Pt substituting for Ni (site 4 of 4) in Ni9Sn2Sb in P4/mmm (1 in 36) was studied in r²SCAN+rVV10, where its density of states within about 0.4 eV of the Fermi level equals 0.597 states/eV per atom. Within rMS-RPBEl, BiSc₆Se₃ in P2₁/m is found to have a density of states within about 0.4 eV of the Fermi level of 0.667 states/eV per atom. A neutral Al vacancy (13-fold site) in CoAl3 in Cmcm (24-atom cell) was studied in LDA, where its density of states within about 0.4 eV of the Fermi level equals 0.418 states/eV per atom. A neutral Hf vacancy (14-fold site) in Hf6PtIn2 in P-62m (27-atom cell) was studied in r²SCAN+D3(BJ)-ATM+SOC, where its density of states within about 0.4 eV of the Fermi level equals 0.856 states/eV per atom. Within HSE06, a Ge atom occupying a Ti lattice site in 1T-titanium ditelluride in P3̄m1 (11.1% Ge-doped) is found to have a density of states within about 0.4 eV of the Fermi level of 0.268 states/eV per atom. Within r2SCAN, a Se atom occupying a Te lattice site in BiPd₂Te₃ in P3̄m1 (1/18 substitution) is found to have a density of states within about 0.4 eV of the Fermi level of 0.466 states/eV per atom. Within HSE06, neutral antisite Ti on the Rh sublattice (site 2 of 3) in Rh₅ScTi₄ in P4/mmm (40-atom simulation cell) is found to have a density of states within about 0.4 eV of the Fermi level of 0.597 states/eV per atom. A Ni atom occupying a Ru lattice site in CuRu₂Sc₃ in P4/mmm (25% Ni-doped) was studied in r²SCAN+rVV10+SOC, where its density of states within about 0.4 eV of the Fermi level equals 0.555 states/eV per atom. A neutral Rh vacancy defect in PdRh₂Se₄ in I4₁/amd (28-atom simulation cell) was studied in OFR2, where its density of states within about 0.4 eV of the Fermi level equals 0.598 states/eV per atom. Within r2SCAN, a S atom occupying a N lattice site (site 1 of 5) in C₂N₅Nb₄Ta₃ in P3m1 (6.67% S-doped) is found to have a density of states within about 0.4 eV of the Fermi level of 0.312 states/eV per atom. A neutral Cu vacancy defect (4-fold site) in Cu₄GaP₁₀ in R3m (30-atom simulation cell) was studied in MS-PBEl, where its density of states within about 0.4 eV of the Fermi level equals 0.427 states/eV per atom. molybdenum monoarsenide in P3m1 was studied in optPBE-vdW, where its density of states within about 0.4 eV of the Fermi level equals 0.511 states/eV per atom.